Computed values

Within r2SCAN molecular dynamics, the recoil ejection of HfF from the surface of a-HfO₂ with OH at 6.7 per nm², then fluorine-substituted (F for OH, 1.7 per nm²) (HfF given 17.91 eV along the outward surface normal as one unit, bound by 5 Hf-O bonds, Hf 3.22 Å beneath the top atom, 1.19 nm² cell, T = 0 K, one MD run, leaving fragment counted as the kicked atoms and any ligands that stayed on them, without those that detached) (remark: may be off, as the trajectory didn't conserve energy well; a learned potential made the glass) is found to have an E_⊥ of the departing fragment at 133.3 fs of 2.53 eV, an E_⊥ of the departing fragment at 164.43 fs of 2.28 eV, an E_⊥ of the departing fragment at 198.84 fs of 1.92 eV, an E_⊥ of the departing fragment at 236.04 fs of 1.66 eV, an E_⊥ of the departing fragment at 272.04 fs of 2.17 eV and an E_⊥ of the departing fragment at 305.04 fs of 2.49 eV.

A Cl atom (bonded to W; one of 3 alike) of intact adsorbed WCl5 on α-cristobalite SiO2(101) with 4.9 single silanols per nm² (coverage 0.61 per nm²) was studied in r2SCAN ΔSCF on r2SCAN+rVV10 geometries (remark: not checked against measurements), where its initial-state contribution to the Cl 2p3/2 core-level shift relative to Cl bonded to H in gas-phase HCl equals 0.04 eV.